formula, case, functional, remark, result
β-Si3N4(0001) functionalized with NH2 at 6.0/nm² and NH at 6.0/nm², "band of the bend of CH bonded to two C and Ru (mixed with the C-C stretch of CH bonded to two C and Ru; the 3rd highest in wavenumber of 4 such; 3 modes per cell) at the reacting site after the step N-H* + Ru(EtCp)(dmpd) → N-Ru(EtCp)* + Hdmpd (dmpd = 2,4-dimethylpentadienyl), 1.5 nm² surface cell", r2SCAN+rVV10, such values missed their lab check in r2SCAN+rVV10; the product may have lower forms, harmonic vibrational frequency of the band's lowest mode 1020 cm⁻¹; max. harmonic freq. in the band 1061 cm⁻¹
amorphous SiO2 surface carrying 4.1 × 10¹⁴ OH/cm², "band of the rock of SiH3 bonded to O (2 modes per cell) at the reacting site after the step O-H* + SiH3(NiPr2) → O-SiH3* + HNiPr2, 1.5 nm² surface cell", r2SCAN+rVV10, "such values missed their lab check in r2SCAN+rVV10; one small patch, and a learned potential made the glass; the product may have lower forms; less sure, as it couples to atoms that were held", harmonic vibrational frequency of the band's lowest mode 738 cm⁻¹; max. harmonic freq. in the band 755 cm⁻¹; harmonic wavenumber ν̃ probed by a surface-normal electric field 755 cm⁻¹; harmonic IR band position for light polarized parallel to the surface 739 cm⁻¹
bare Mo(110) surface, "band of the skeletal bend at CH bonded to two C and Co (mixed with the antisymmetric Co-C stretch of CH bonded to two C and Co; 2 modes per cell) at the reacting site after the step CoCp(CO)2 → Co(C5H5)(CO)* + CO*, 1.1 nm² surface cell", r2SCAN+rVV10, such values missed their lab check in r2SCAN+rVV10; the product may have lower forms, harmonic vibrational frequency of the band's lowest mode 587 cm⁻¹; max. harmonic freq. in the band 591 cm⁻¹